We ran RPBE on Si at the Σ27 (115)[1-10] symmetric tilt grain boundary in fcc Cu (one solute atom per 1.00 nm²) (remark: the same calculation in r2SCAN missed its lab check) and found that its solute segregation energy to the lowest-energy site from a substitutional site in bulk Cu (negative if bound) is -0.11 eV.